HISS gives W on Ti's site in rutile TiO2 in P42/mnm (net spin 1 μB at charge +1 and 2 μB at charge 0) (remark: depends on the cell's size; the host also self-traps holes; from an extrapolated curve; such barriers missed their lab check, and real ones can be far lower) a classical hole capture barrier at charge 0 from the configuration coordinate diagram of 1.33 eV and a Marcus hole-capture barrier, q = 0 of 1.15 eV.

DFT (r2SCAN) gives an O atom (bonded to 1 In and 2 Zn; 3.93 Å from the defect) at an O vacancy with one H 3.4 Å away (charge -1; as H on metal; the missing O was bonded to 4 Zn; the metals nearest to the vacant site are In at 1.8 Å, Zn at 1.9 Å, Zn at 1.9 Å, Zn at 2.7 Å and Zn at 3.1 Å) in amorphous In-Zn mixed oxide with a molar In-to-Zn ratio of 1:3 (remark: not checked against measurements; a learned potential made the glass; it may ionize in a larger cell; metals trap two of the electrons, and in HSE06 such forms are almost never as stable as charge +1; without the cell's charged background, about 0.2 eV higher per unit of positive charge; with the core hole its sign may differ) an O 1s binding energy shift in the initial-state approximation, relative to the O mean in the pristine film of -0.34 eV and an initial-state O 1s core-level binding energy shift relative to the same atom in the defect-free structure of -0.06 eV.

hybrid DFT (HSE06) predicts that the S_Ge-Ga_Ge associate in α-germanium (at the measured lattice, charge 0, spin 1/2, about C3v symmetry, nucleus: S with 3 Ge at 2.48 to 2.49 Å and 1 Ga at 2.52 Å, part of the defect, 2.48 Å from the atom with the most spin) (remark: the cell is far too small for this state; sensitive to the k-mesh) has a ³³S NQCC of 9.81 MHz, an asymmetry of the EFG tensor of 0.00, a N↑ − N↓ in the atom's Voronoi cell of 0.058 electrons, a local s-channel spin population (PAW-sphere projection) of 0.047 electrons, a p contribution to the site's PAW-sphere spin magnetisation of -0.006 electrons and an integrated d spin density inside the atomic PAW sphere of 0.003 electrons.

RPBE ΔSCF on r2SCAN+rVV10 geometries gives an N atom (bonded to 2 C and Si, and to Ru of the surface; one of 2 alike) of intact adsorbed SiH2(NMe2)2 on (2×2)-O/Ru(0001) (0.25 ML, hcp hollow) (coverage = 0.99/nm2) (remark: not checked against measurements; at best metastable, as a reacted form is lower; a bond of the surface opens) a core-level N 1s binding-energy shift (relative to N bonded to 2 C and Si in gaseous SiH2(NMe2)2, after adding the adsorbate-free surface's work function) of -0.81 eV.

PBEsol (partly with r2SCAN force constants) + T-matrix and Boltzmann transport gives Pb on In's site in ZnInGaO4 in R3m (ordered model, charge +1, no free-carrier scattering, 1e20 defects/cm³) (remark: the same calculation in r2SCAN missed its lab check on dopants that give free carriers; the defect's scattering is probably a little low; the real, disordered material conducts heat much less well) a κL (⊥ c, 300 K) of 22.5 W/m·K and a c-axis lattice thermal conductivity κL at room temperature of 15.1 W/m·K.

HSE06 on r2SCAN geometries predicts that an In atom (bonded to 5 O; 3.46 Å from the defect) at an O vacancy holding one H (charge +1; as H on metal; the missing O was bonded to 1 In, 1 Ga and 2 Zn; nearest metals In at 2.0 Å, Zn at 2.1 Å, Zn at 2.3 Å, Ga at 2.5 Å and In at 3.6 Å) in amorphous mixed oxide of indium, gallium and zinc in the atomic proportions 3:2:1 (remark: such values missed their lab check, which had only other elements; a learned potential made the glass; includes a lasting rearrangement of the glass) has a ¹¹⁵In quadrupole coupling C_Q (eQV_zz/h) of -201 MHz.

HSE06 (partly with r2SCAN force constants) + T-matrix gives Au on Al's site in alpha-Al2O3 in R-3c (charge +2) (remark: not checked against measurements; the defect's scattering is probably a little low; a charged defect's resonance can depend on the cell's size) a lowest resonance frequency of phonon scattering from scattering phase shifts, sharp and broad resonances alike of 4.6 THz.

ωB97X-V predicts that the product complex of the gas-phase ligand exchange WH3(O)F + SiH4 → WH4(O) + SiH3F (singlet) has a W–Si bond length (additional bond between the reactants) of 2.77 Å, an order of the additional tungsten-silicon bond between the two reacting species from Mayer analysis of 0.44, a W–H bond length (additional bond between the reactants) of 1.83 Å, an order of the additional tungsten-hydrogen bond between the two reacting species from Mayer analysis of 0.43 and a sum of Hirshfeld charges on the atoms of the first reactant of -0.23 e.

r2SCAN+rVV10//rev-vdW-DF2 predicts that the sublimation In2(C4H7O3)2(Me)4(s) → In2(C4H7O3)2(Me)4(g) (C4H7O3 has SMILES COC(=O)C(C)[O-]) (molecular crystal, space group P1, 1 formula unit per primitive cell) (remark: the same calculation in rev-vdW-DF2 missed its lab check on differences between like compounds) has an energy of sublimation in the static-lattice approximation of 132.2 kJ/mol and an enthalpy change on sublimation at 298 K of 127.6 kJ/mol.

PBEsol on r2SCAN geometries gives Ti migration by the vacancy mechanism in TaB2 in P6/mmm (on Ta's site, paired with a vacancy of Ta) (remark: not checked against measurements) an Eb(solute–vacancy), with Eb > 0 for attraction of -0.02 eV.

hybrid DFT (HSE06) gives a Ga dangling bond (backed by three N) with Ge in place of the Ga near the interface of SiO2 on the polar faces of GaN (0.6 Å into the GaN from interface 1, the Ga face, (0001), of GaN against SiO2) (remark: one site in one model) a net spin polarization N↑ − N↓ in charge state +1 of 1 μB, a Ge–N bond length, the shortest bond of the Ge atom, in charge state +1 of 1.894 Å, an atomic charge of Ge in the intrinsic atomic orbital basis, charge state +1 of 0.98 e and a largest Hirshfeld atomic magnetic moment, on Ge, in charge state +1 of 0.52 μB.

transition-state theory on r2SCAN+rVV10 predicts that the reaction Al-O + HCl → Al-Cl + H-O of one molecule with one Al-O bond in amorphous Al2SiO5 (at one 1.92 Å bond picked for a low transition state, with the attacked Al bonded to 5 O, and the leaving O to 3 Al at angles of 124° and 127° to the bond) (remark: not checked against measurements; a learned potential made the glass; no tunnelling or back reaction) has a log10 of the frequency factor in s⁻¹ at 25 °C, zero-point term included of 13.0, a log10 of the frequency factor in s⁻¹ at 400 °C, zero-point term included of 12.8 and a log10 of the frequency factor in s⁻¹ at 900 °C, zero-point term included of 12.8.

DFT-PBEsol gives the band of the symmetric C-H stretch of CH3 bonded to C (mixed with the antisymmetric C-H stretch of CH2 bonded to C and N; the higher in wavenumber of 2 such; one mode per cell) at the reacting site before the step (O)2Hf(NEtMe)2* + H2O → (O)2Hf(NEtMe)(OH)* + HNEtMe (earlier: Hf(NEtMe)4 binds at O-H and loses NEtMe as HNEtMe, then the grafted group loses NEtMe as HNEtMe to another O-H) on OH-terminated amorphous SiO2 (4.1 OH nm⁻²) (in-plane cell area of 1.5 nm²) (remark: not checked against measurements; one small patch, and a learned potential made the glass) an infrared intensity per cell for polarization perpendicular to the surface of 10 km/mol.

PBEsol on HSE06 geometries gives the Ni_i-S_Si associate in silicon-I (charge +1, spin 1/2, about C1 symmetry, nucleus: Si with 1 S at 2.32 Å and 3 Si at 2.34 to 2.37 Å, 4.21 Å from the atom with the most spin) a N↑ − N↓ in the atom's Voronoi cell of 0.053 electrons.

hybrid DFT (HSE06) gives a Cr_Al center in w-aluminum nitride (charge +2, spin 1/2, about Cs symmetry, nucleus: N with 1 Cr at 1.80 Å and 3 Al at 1.97 to 1.99 Å, 1.8 Å from the atom with the most spin, mean of 2 alike) an isotropic hyperfine parameter A_iso of ¹⁴N of -4.65 MHz, a dipolar hyperfine coupling T of ¹⁴N (A∥ = A_iso + 2T) of 2.61 MHz, a CQ(¹⁴N) of -1.00 MHz, an asymmetry of the EFG tensor of 0.67, a N↑ − N↓ in the atom's Voronoi cell of -0.024 electrons and a local s-channel spin population (PAW-sphere projection) of -0.002 electrons.

CCSD(T)//ωB97X-D3(BJ) predicts that gaseous Sb2 (name: diantimony) (remark: not checked against measurements; this method's vertical and adiabatic electronic energies are in an impossible order, so at least one is poor) has an adiabatic electron affinity of 1.31 eV and a vertical photodetachment energy of the anion of 1.19 eV.